DFT results

Task: estimate the scalar-relativistic PBE0 result for an isolated Ir⁰–Ir⁰ atom pair (lowest-energy electronic solution found, vs. two non-interacting atoms) (remark: not checked against measurements; lacks spin-orbit coupling, which matters here).
Answer: interaction energy at a separation of 1.1 Å 185.5 eV, interaction energy at a separation of 1.2 Å 111.6 eV, interaction energy at a separation of 1.3 Å 66.22 eV, interaction energy at a separation of 1.4 Å 38.38 eV, interaction energy at a separation of 1.5 Å 21.34 eV and interaction energy at a separation of 1.6 Å 10.98 eV

Task: estimate the scalar-relativistic r2SCAN result for an isolated neutral S–Zn atom pair (lowest-energy electronic solution found, vs. two non-interacting atoms) (remark: not checked against measurements).
Answer: interaction energy at a separation of 0.5 Å 931.9 eV, interaction energy at a separation of 0.6 Å 520.5 eV, interaction energy at a separation of 0.7 Å 287.8 eV, interaction energy at a separation of 0.8 Å 166.0 eV, interaction energy at a separation of 0.9 Å 100.6 eV and interaction energy at a separation of 1 Å 63.16 eV

Q: What does scalar-relativistic MP2 give for an isolated pair of neutral S and Hf atoms (lowest electronic state found, relative to the separate atoms) (remark: not checked against measurements; lacks spin-orbit coupling, which matters here)?
A: The interaction energy at a separation of 0.9 Å is 194.8 eV, the interaction energy at a separation of 1.2 Å is 49.17 eV, the interaction energy at a separation of 1.3 Å is 30.96 eV, the interaction energy at a separation of 1.4 Å is 17.84 eV, the interaction energy at a separation of 1.5 Å is 8.899 eV and the interaction energy at a separation of 1.6 Å is 2.874 eV.

Task: estimate the scalar-relativistic ωB97M-V result for an isolated neutral Si–K atom pair (lowest-energy electronic solution found, vs. two non-interacting atoms) (remark: not checked against measurements).
Answer: interaction energy at a separation of 0.15 Å 9543.0 eV, interaction energy at a separation of 0.2 Å 5488.4 eV, interaction energy at a separation of 0.25 Å 3456.7 eV, interaction energy at a separation of 0.3 Å 2357.7 eV, interaction energy at a separation of 0.35 Å 1707.4 eV and interaction energy at a separation of 0.4 Å 1221.1 eV

Task: estimate the scalar-relativistic CCSD(T) result for an isolated neutral Br–Os atom pair (lowest-energy electronic solution found, vs. two non-interacting atoms) (remark: not checked against measurements; lacks spin-orbit coupling, which matters here).
Answer: interaction energy at a separation of 1.1 Å 135.2 eV, interaction energy at a separation of 1.2 Å 84.81 eV, interaction energy at a separation of 1.3 Å 53.14 eV, interaction energy at a separation of 1.4 Å 32.96 eV, interaction energy at a separation of 1.5 Å 20.00 eV and interaction energy at a separation of 1.6 Å 11.42 eV

Task: estimate the scalar-relativistic MP2 result for an isolated neutral Na–Mn atom pair (lowest-energy electronic solution found, vs. two non-interacting atoms) (remark: not checked against measurements; less sure, as one determinant describes the pair poorly).
Answer: interaction energy at a separation of 1.6 Å 6.554 eV and interaction energy at a separation of 1.8 Å 4.055 eV

Q: What does scalar-relativistic LDA give for an isolated neutral He–Mg atom pair (lowest-energy electronic solution found, vs. two non-interacting atoms) (remark: not checked against measurements)?
A: The interaction energy at a separation of 0.25 Å is 394.8 eV, the interaction energy at a separation of 0.3 Å is 272.3 eV, the interaction energy at a separation of 0.35 Å is 199.1 eV, the interaction energy at a separation of 0.4 Å is 152.6 eV, the interaction energy at a separation of 0.45 Å is 120.7 eV and the interaction energy at a separation of 0.5 Å is 96.79 eV.

Q: What does scalar-relativistic ωB97M-V give for an isolated neutral Ge–Xe atom pair (lowest-energy electronic solution found, vs. two non-interacting atoms) (remark: not checked against measurements)?
A: The interaction energy at a separation of 1.3 Å is 63.25 eV, the interaction energy at a separation of 1.4 Å is 44.07 eV, the interaction energy at a separation of 1.5 Å is 30.74 eV, the interaction energy at a separation of 1.6 Å is 21.42 eV, the interaction energy at a separation of 1.8 Å is 10.33 eV and the interaction energy at a separation of 2 Å is 4.892 eV.

Q: What does scalar-relativistic ωB97M-V give for an isolated neutral Rb–Ru atom pair (lowest-energy electronic solution found, vs. two non-interacting atoms) (remark: not checked against measurements)?
A: The interaction energy at a separation of 0.3 Å is 9926.3 eV, the interaction energy at a separation of 0.35 Å is 6679.0 eV, the interaction energy at a separation of 0.4 Å is 4737.2 eV, the interaction energy at a separation of 0.45 Å is 3365.9 eV, the interaction energy at a separation of 0.5 Å is 2402.9 eV and the interaction energy at a separation of 0.6 Å is 1328.0 eV.

Task: estimate the scalar-relativistic PBE0 result for an isolated neutral Ru–Bi atom pair (lowest-energy electronic solution found, vs. two non-interacting atoms) (remark: not checked against measurements).
Answer: interaction energy at a separation of 0.4 Å 8180.6 eV, interaction energy at a separation of 0.45 Å 5719.7 eV, interaction energy at a separation of 0.5 Å 4124.5 eV, interaction energy at a separation of 0.6 Å 2301.5 eV, interaction energy at a separation of 0.7 Å 1336.0 eV and interaction energy at a separation of 0.8 Å 792.6 eV

Task: estimate the scalar-relativistic ωB97M-V result for an isolated pair of neutral Cd and W atoms (lowest electronic state found, relative to the separate atoms) (remark: not checked against measurements; lacks spin-orbit coupling, which matters here).
Answer: interaction energy at a separation of 1.8 Å 10.42 eV, interaction energy at a separation of 2 Å 4.490 eV, interaction energy at a separation of 2.2 Å 1.618 eV, interaction energy at a separation of 2.4 Å 0.297 eV and interaction energy at a separation of 2.6 Å -0.247 eV

Q: What does scalar-relativistic MP2 give for an isolated pair of neutral Ar and Au atoms (lowest electronic state found, relative to the separate atoms) (remark: not checked against measurements)?
A: The interaction energy at a separation of 1 Å is 150.6 eV, the interaction energy at a separation of 1.1 Å is 96.92 eV, the interaction energy at a separation of 1.2 Å is 63.35 eV, the interaction energy at a separation of 1.3 Å is 41.66 eV, the interaction energy at a separation of 1.4 Å is 27.39 eV and the interaction energy at a separation of 1.5 Å is 17.95 eV.

Q: What does scalar-relativistic CCSD(T) give for an isolated neutral Cr–Bi atom pair (lowest-energy electronic solution found, vs. two non-interacting atoms) (remark: not checked against measurements)?
A: The interaction energy at a separation of 1 Å is 200.7 eV.

Q: What does scalar-relativistic Hartree-Fock give for an isolated neutral Zn–Os atom pair (lowest-energy electronic solution found, vs. two non-interacting atoms) (remark: not checked against measurements)?
A: The interaction energy at a separation of 0.35 Å is 7954.5 eV, the interaction energy at a separation of 0.4 Å is 5384.2 eV, the interaction energy at a separation of 0.45 Å is 3778.1 eV, the interaction energy at a separation of 0.5 Å is 2717.6 eV, the interaction energy at a separation of 0.6 Å is 1437.8 eV and the interaction energy at a separation of 0.7 Å is 780.8 eV.

Q: What does scalar-relativistic MP2 give for an isolated neutral Li–Cs atom pair (lowest-energy electronic solution found, vs. two non-interacting atoms) (remark: not checked against measurements)?
A: The interaction energy at a separation of 0.35 Å is 965.2 eV, the interaction energy at a separation of 0.4 Å is 701.8 eV, the interaction energy at a separation of 0.45 Å is 526.9 eV, the interaction energy at a separation of 0.5 Å is 404.2 eV, the interaction energy at a separation of 0.6 Å is 245.7 eV and the interaction energy at a separation of 0.7 Å is 154.4 eV.

Task: estimate the scalar-relativistic r2SCAN result for an isolated pair of neutral Be and Mg atoms (lowest electronic state found, relative to the separate atoms) (remark: not checked against measurements).
Answer: interaction energy at a separation of 0.25 Å 783.1 eV, interaction energy at a separation of 0.3 Å 559.3 eV, interaction energy at a separation of 0.35 Å 414.0 eV, interaction energy at a separation of 0.4 Å 307.9 eV, interaction energy at a separation of 0.45 Å 230.3 eV and interaction energy at a separation of 0.5 Å 173.5 eV

Q: What does scalar-relativistic LDA give for an isolated pair of neutral Te and Pb atoms (lowest electronic state found, relative to the separate atoms) (remark: not checked against measurements; lacks spin-orbit coupling, which matters here)?
A: The interaction energy at a separation of 1.2 Å is 150.3 eV, the interaction energy at a separation of 1.3 Å is 97.39 eV, the interaction energy at a separation of 1.4 Å is 63.30 eV, the interaction energy at a separation of 1.5 Å is 40.88 eV, the interaction energy at a separation of 1.6 Å is 25.85 eV and the interaction energy at a separation of 1.8 Å is 8.602 eV.

Q: What does scalar-relativistic CCSD(T) give for an isolated neutral He–Mo atom pair (lowest-energy electronic solution found, vs. two non-interacting atoms) (remark: not checked against measurements)?
A: The interaction energy at a separation of 0.07 Å is 9956.3 eV, the interaction energy at a separation of 0.1 Å is 5812.9 eV, the interaction energy at a separation of 0.125 Å is 4023.2 eV, the interaction energy at a separation of 0.15 Å is 2914.8 eV, the interaction energy at a separation of 0.2 Å is 1698.8 eV and the interaction energy at a separation of 0.25 Å is 1101.9 eV.

Q: What does scalar-relativistic ωB97M-V give for an isolated neutral Ir–Tl atom pair (lowest-energy electronic solution found, vs. two non-interacting atoms) (remark: not checked against measurements)?
A: The interaction energy at a separation of 0.45 Å is 8147.9 eV, the interaction energy at a separation of 0.5 Å is 5648.7 eV, the interaction energy at a separation of 0.6 Å is 2934.0 eV, the interaction energy at a separation of 0.7 Å is 1642.0 eV, the interaction energy at a separation of 0.8 Å is 959.0 eV and the interaction energy at a separation of 0.9 Å is 579.4 eV.

Q: What does scalar-relativistic CCSD(T) give for an isolated pair of neutral Sr and Y atoms (lowest electronic state found, relative to the separate atoms) (remark: not checked against measurements; less sure, as one determinant describes the pair poorly)?
A: The interaction energy at a separation of 2 Å is 6.542 eV, the interaction energy at a separation of 2.2 Å is 3.742 eV, the interaction energy at a separation of 2.4 Å is 2.303 eV, the interaction energy at a separation of 2.6 Å is 1.330 eV and the interaction energy at a separation of 2.8 Å is 0.684 eV.

Q: What does scalar-relativistic MP2 give for an isolated neutral As–Ba atom pair (lowest-energy electronic solution found, vs. two non-interacting atoms) (remark: not checked against measurements)?
A: The interaction energy at a separation of 2.4 Å is -0.707 eV.

Q: What does scalar-relativistic r2SCAN give for an isolated neutral As–Pt atom pair (lowest-energy electronic solution found, vs. two non-interacting atoms) (remark: not checked against measurements; lacks spin-orbit coupling, which matters here)?
A: The interaction energy at a separation of 1.1 Å is 125.7 eV, the interaction energy at a separation of 1.2 Å is 77.02 eV, the interaction energy at a separation of 1.3 Å is 46.25 eV, the interaction energy at a separation of 1.4 Å is 26.88 eV, the interaction energy at a separation of 1.5 Å is 14.61 eV and the interaction energy at a separation of 1.6 Å is 6.853 eV.

Task: estimate the scalar-relativistic Hartree-Fock result for an isolated neutral V–Lu atom pair (lowest-energy electronic solution found, vs. two non-interacting atoms) (remark: not checked against measurements).
Answer: interaction energy at a separation of 1.3 Å 37.39 eV, interaction energy at a separation of 1.4 Å 25.19 eV, interaction energy at a separation of 1.5 Å 17.18 eV, interaction energy at a separation of 1.6 Å 11.81 eV, interaction energy at a separation of 1.8 Å 5.909 eV and interaction energy at a separation of 2 Å 3.072 eV

Task: estimate the scalar-relativistic CCSD(T) result for an isolated neutral Mn–Pt atom pair (lowest-energy electronic solution found, vs. two non-interacting atoms) (remark: not checked against measurements; lacks spin-orbit coupling, which matters here; less sure, as one determinant describes the pair poorly).
Answer: interaction energy at a separation of 1.8 Å 0.772 eV and interaction energy at a separation of 2 Å -1.706 eV

Task: estimate the scalar-relativistic MP2 result for an isolated neutral Be–O atom pair (lowest-energy electronic solution found, vs. two non-interacting atoms) (remark: not checked against measurements; less sure, as one determinant describes the pair poorly).
Answer: interaction energy at a separation of 0.07 Å 4336.9 eV, interaction energy at a separation of 0.1 Å 2628.0 eV and interaction energy at a separation of 0.125 Å 1871.8 eV

Q: What does scalar-relativistic CCSD(T) give for an isolated neutral Mg–Rh atom pair (lowest-energy electronic solution found, vs. two non-interacting atoms) (remark: not checked against measurements)?
A: The interaction energy at a separation of 1.8 Å is 1.162 eV, the interaction energy at a separation of 2 Å is -0.584 eV and the interaction energy at a separation of 2.2 Å is -1.172 eV.

Task: estimate the scalar-relativistic LDA result for an isolated neutral N–Ti atom pair (lowest-energy electronic solution found, vs. two non-interacting atoms) (remark: not checked against measurements).
Answer: interaction energy at a separation of 0.35 Å 956.0 eV, interaction energy at a separation of 0.4 Å 691.5 eV, interaction energy at a separation of 0.45 Å 513.3 eV, interaction energy at a separation of 0.5 Å 382.3 eV, interaction energy at a separation of 0.6 Å 207.1 eV and interaction energy at a separation of 0.7 Å 111.1 eV

Q: What does scalar-relativistic LDA give for an isolated pair of neutral Ni and Y atoms (lowest electronic state found, relative to the separate atoms) (remark: not checked against measurements)?
A: The interaction energy at a separation of 1.2 Å is 34.18 eV, the interaction energy at a separation of 1.3 Å is 18.69 eV, the interaction energy at a separation of 1.4 Å is 9.137 eV, the interaction energy at a separation of 1.5 Å is 3.251 eV, the interaction energy at a separation of 1.6 Å is -0.294 eV and the interaction energy at a separation of 1.8 Å is -3.628 eV.

Q: What does scalar-relativistic CCSD(T) give for an isolated neutral O–Os atom pair (lowest-energy electronic solution found, vs. two non-interacting atoms) (remark: not checked against measurements; lacks spin-orbit coupling, which matters here)?
A: The interaction energy at a separation of 0.8 Å is 145.1 eV, the interaction energy at a separation of 0.9 Å is 79.85 eV, the interaction energy at a separation of 1 Å is 42.83 eV, the interaction energy at a separation of 1.1 Å is 21.16 eV, the interaction energy at a separation of 1.2 Å is 8.371 eV and the interaction energy at a separation of 1.3 Å is 1.030 eV.

Task: estimate the scalar-relativistic PBE0 result for an isolated pair of neutral Si and Mo atoms (lowest electronic state found, relative to the separate atoms) (remark: not checked against measurements).
Answer: interaction energy at a separation of 1.8 Å 0.358 eV, interaction energy at a separation of 2 Å -1.458 eV and interaction energy at a separation of 2.2 Å -1.903 eV

Task: estimate the scalar-relativistic MP2 result for an isolated neutral C–Ga atom pair (lowest-energy electronic solution found, vs. two non-interacting atoms) (remark: not checked against measurements).
Answer: interaction energy at a separation of 0.4 Å 763.9 eV, interaction energy at a separation of 0.45 Å 543.4 eV, interaction energy at a separation of 0.5 Å 388.8 eV, interaction energy at a separation of 0.6 Å 209.9 eV, interaction energy at a separation of 0.7 Å 121.3 eV and interaction energy at a separation of 0.8 Å 73.66 eV

Task: estimate the scalar-relativistic Hartree-Fock result for an isolated neutral Sn–Hf atom pair (lowest-energy electronic solution found, vs. two non-interacting atoms) (remark: not checked against measurements).
Answer: interaction energy at a separation of 0.9 Å 435.9 eV and interaction energy at a separation of 1 Å 277.1 eV